Calculated properties

Compound & Space group & Method & Remark & Compression modulus [GPa] \\
\hline
Ir2AgPt3Ni2Al8 & Amm2, no. 38 & PET-OMat-S (machine-learned potential) & doubtful: it relaxed to a cell whose proportions differ from the given one's by over 8% & 159 \\